Simulation summary

r2SCAN meta-GGA gives carbon-doped GaP (F-43m) with a dopant concentration of 7.7×10²⁰ atoms/cm³ (3.12% of the phosphorus replaced) (periodic array of neutral dopants, at the undoped r2SCAN lattice, site symmetry -43m) (remark: not checked against measurements) a mean radius R1 of the first coordination shell of C of 2.039 angstrom, an off-centre displacement of carbon of 0.00 angstrom and an average first-shell distance around the replaced atom in the undoped lattice of 2.361 angstrom.